First-principles data

| compound | symmetry | case | functional | remark | result |
|---|---|---|---|---|---|
| Ca3Ga3Si2SbO14 | P321 | +1.5% biaxial strain in the (0001) plane | DD-RSH-CAM | - | theoretical band gap 7.24 eV |
| NiPt7 | No. 139 | - | r2SCAN | not the ground state | energy of formation -0.04 eV per atom |
| NdCuGa3 | I4mm | - | WC | - | theoretical band gap 0.00 eV |
| Al5N2P2Bi | No. 119 | - | PET-OMat-S (machine-learned potential) | without LO-TO splitting | top optical phonon 567 cm⁻¹ |